First-principles data

Within r2SCAN+rVV10, C₁₃H₁₁Cl₂N₃O₃ (space group No. 4) is found to have a nearest-neighbour C–Cl distance of 1.73 Å.